[r²SCAN] V2MoFe (space group No. 123): formation energy = -0.08 eV per atom
[r²SCAN] Sc2InGa2 (space group No. 127): field gradient Vzz (Sc) = -2.65 ×10²¹ V/m², field gradient's asymmetry (Sc) = 0.82, quadrupole coupling size (Sc) = 14.1 MHz, highest NQR line (Sc) = 2.81 MHz, field gradient Vzz (In) = -1.54 ×10²¹ V/m², field gradient's asymmetry (In) = 0.00
[r²SCAN] A15 V3Sb: states at the Fermi level = 0.42 per eV per atom
[HSE06] LiSr3AuO6 (space group No. 167): calculated band gap = 3.78 eV
[r²SCAN] MoNi2Rh (space group No. 62): nearest neighbours (Mo–Ni) = 2.52 Å, nearest neighbours (Ni–Rh) = 2.57 Å
[r²SCAN] Rb2MgSn (space group Cmcm): field gradient Vzz (Rb) = -2.43 ×10²¹ V/m², field gradient's asymmetry (Rb) = 0.35, quadrupole coupling size (Rb) = 7.83 MHz, highest NQR line (Rb) = 3.99 MHz, field gradient Vzz (Mg) = -4.03 ×10²¹ V/m², field gradient's asymmetry (Mg) = 0.10
[r²SCAN] Zr4Co2In4Sn (space group No. 10): net magnetic moment = 0.00 μB per atom
[r2SCAN+rVV10] C34H30N4O12 (space group P-1): nearest neighbours (H–O) = 0.97 Å, nearest neighbours (C–H) = 1.08 Å, nearest neighbours (C–O) = 1.22 Å, nearest neighbours (C–N) = 1.34 Å, nearest neighbours (C–C) = 1.37 Å
[r²SCAN] Y3Rh7Pt2 (space group No. 166): mean Bader basin volume (Y) = 14.6 Å³, mean Bader basin volume (Rh) = 18.1 Å³, mean Bader basin volume (Pt) = 18.9 Å³
[r²SCAN] TaPd5Al4 (space group No. 123): field gradient Vzz (Ta) = 3.80 ×10²¹ V/m², field gradient's asymmetry (Ta) = 0.00, quadrupole coupling size (Ta) = 292 MHz, highest NQR line (Ta) = 62.5 MHz
[r²SCAN] YZr4Ir5 (space group No. 123): states at the Fermi level = 0.72 per eV per atom
[r²SCAN] LaSnS3 (space group No. 62): electrons per atom (filled shells, La 5d) = 1.7, electrons per atom (filled shells, La 4f) = 0.2, band centre from the Fermi level (filled shells, La 4f) = -2.81 eV, electrons per atom (filled shells, Sn 5s) = 1.5, band centre from the Fermi level (filled shells, Sn 5s) = -6.81 eV, electrons per atom (filled shells, Sn 5p) = 1.8